Computed values

| Formula | System | Theory | Remark | ¹¹⁵In C_Q [MHz] |
|---|---|---|---|---|
| amorphous InGaZnO4 | In atom (bonded to 6 O; 3.78 Å from the defect) at an O vacancy (charge 0; the missing O was bonded to 1 In, 1 Ga and 2 Zn; nearest metals Zn at 1.5 Å, Ga at 2.0 Å, Zn at 2.3 Å, In at 2.9 Å and Ga at 3.3 Å) | LAK on r²SCAN geometries | such values missed their lab check, which had only other elements; a learned potential made the glass | 152 |